First-principles data

alpha-Al2O3 (space group R-3c), Ge on Al's site, charge 0, spin 1/2, about C3 symmetry, nucleus: Al with 6 O at 1.84 to 1.98 Å, 2.85 Å from the atom with the most spin, mean of 3 alike by PBEsol on HSE06 geometries (remark: this charge is never the stable one; the isotropic part lacks core polarization) => ²⁷Al Fermi contact coupling A_iso -3.85 MHz, ²⁷Al anisotropic hyperfine constant b (A∥ = a + 2b) 0.43 MHz